With rev-vdW-DF2//r2SCAN+rVV10, we obtain for (ethylcyclopentadienyl)(pyrrolyl)ruthenium adsorbed on a full inhibitor layer of bis(dimethylamino)dimethylsilane (bound by SiMe2(NMe2)2 + H* → SiC4H12N* + C2H7N; 0.7 per nm²) on methylated amorphous SiO2 (a model of SiOCH), with 2.8 Si-CH3 and 1.4 OH per nm² (1.45 nm² cell) (remark: not checked against measurements; one patch of a glass that a learned potential made; the slab may have a lower form) an adsorption energy for molecular (undissociated) adsorption, negative if favorable of -0.64 eV.